{"formula": "Na₂AlBC₂", "sg": "P6̄m2, No. 187", "xc": "PET-MAD-S 1.6 (machine-learned potential)", "c44 [GPa]": 33.57}
{"formula": "YH2Cl", "sg": "P6/mmm", "xc": "DFT (PBEsol)", "min. optical phonon freq. at Γ (imag. as negative) [cm-1]": -39.63}